Computed values

Q: What does GGA-PBEsol give for TiMn2Ga [Fm-3m] (+2.4% biaxial strain in the (001) plane, other dimensions held) (remark: doubtful)?
A: The magnetization M is 0.74 μ_B/atom.

Task: estimate the GGA-PBEsol result for MnNi$_2$Zn$_4$ [R$\bar{3}$m].
Answer: magnetization M 0.51 μ_B/atom

Task: estimate the HSEsol result for ZrMoS$_3$Te [P3m1] (pressurized to 4 GPa).
Answer: magnetization M 0.14 μ_B/atom

Task: estimate the rVV10 result for Sr2CuI6 [C2/m].
Answer: magnetization M 0.08 μ_B/atom

Q: What does r2SCAN+rVV10 give for Co₂MnNiB₂ [Fmm2]?
A: The magnetization M is 1.08 μ_B/atom.

Q: What does r²SCAN give for VIrSb [F-43m] (at 2.5 GPa)?
A: The magnetization M is 0.33 μ_B/atom.

Task: estimate the LDA result for cubic Ni$_4$N ((001)-plane biaxial strain: -0.8%).
Answer: magnetization M 0.21 μ_B/atom

Task: estimate the LDA result for HfTi3Zn2 [P-3m1] (on the lattice of HfTi3Al2).
Answer: magnetization M 0.00 μ_B/atom

Q: What does r²SCAN give for NbAgCo$_3$Ni [R3m]?
A: The magnetization M is 0.70 μ_B/atom.

Q: What does v2-sregTM give for Pb$_2$FeWO$_6$ [Fm$\bar{3}$m] (at the lattice parameters of Ba$_2$FeWO$_6$)?
A: The magnetization M is 0.40 μ_B/atom.

Q: What does BLYP give for PdPt$_5$Fe$_2$ [I4/mmm] (remark: not the ground state)?
A: The magnetization M is 1.06 μ_B/atom.

Task: estimate the GGA-PBEsol result for Co$_5$As [Cmmm].
Answer: magnetization M 0.99 μ_B/atom

Task: estimate the HSE result for Ba$_2$Mn$_4$Pb$_3$Ge [Amm2] (remark: not the ground state).
Answer: magnetization M 1.77 μ_B/atom

Q: What does AM05 give for CoPd7 [Fm-3m] (remark: doubtful)?
A: The magnetization M is 0.00 μ_B/atom.

Task: estimate the HSE result for ScNb$_2$Mn$_3$ [P4/mmm] (remark: doubtful: the run may have ended in a false, metastable or unconverged electronic or spin state).
Answer: magnetization M 0.57 μ_B/atom

Task: estimate the HSE result for MnAl [Pm-3m] (+0.8% biaxial strain in the (110) plane).
Answer: magnetization M 1.84 μ_B/atom

Task: estimate the GGA-PBEsol result for CrCuTe$_4$ [P2/m].
Answer: magnetization M 0.42 μ_B/atom

Q: What does LDA give for CaMn$_2$P$_2$ [I4/mmm]?
A: The magnetization M is 0.34 μ_B/atom.

Q: What does r2SCAN+rVV10 give for TiVS$_2$Te$_2$ [P$\bar{6}$m2]?
A: The magnetization M is 0.20 μ_B/atom.

Task: estimate the GGA-PBEsol result for CoTe [P6$_3$/mmc] (at the lattice parameters of CrTe).
Answer: magnetization M 0.43 μ_B/atom

Task: estimate the GGA-PBEsol result for Ta$_2$VMnCo$_2$ [C2/m].
Answer: magnetization M 0.15 μ_B/atom

Task: estimate the r2SCAN+rVV10 result for Mn$_2$FeCoNi$_8$ [Fmmm] (remark: not the ground state).
Answer: magnetization M 1.44 μ_B/atom

Q: What does r²SCAN give for RhAu [I4$_1$/amd]?
A: The magnetization M is 0.55 μ_B/atom.

Task: estimate the GGA-PBEsol result for FePt$_4$Ni$_4$ [I4/mmm].
Answer: magnetization M 0.76 μ_B/atom